Simulation summary

1. baddeleyite-type HfO2, Mg_i, charge +2, defect conc. 1E20 cm-3, w/o free-carrier scattering: r2SCAN + T-matrix and Boltzmann transport (remark: this method missed its lab check on dopants that give free carriers; the defect's scattering is probably a little low; the host's anharmonic force constants fit less well than usual) ⟨τph-def⁻¹⟩ at 1.5 THz 3.4 ns⁻¹, ⟨τph-def⁻¹⟩ at 2 THz 12 ns⁻¹, ⟨τph-def⁻¹⟩ at 3 THz 69 ns⁻¹, ⟨τph-def⁻¹⟩ at 4 THz 83 ns⁻¹, ⟨τph-def⁻¹⟩ at 6 THz 110 ns⁻¹, ⟨τph-def⁻¹⟩ at 8 THz 110 ns⁻¹
2. single adatom of Cu at a step of type A (square microfacet) on Ag(111): r2SCAN+rVV10 nearest-neighbor Ag distance at the step foot 2.53 angstrom, Bader charge at the foot of the step 0.06 e, magnitude of the Hirshfeld-partitioned spin moment at the step foot 0.00 μ_B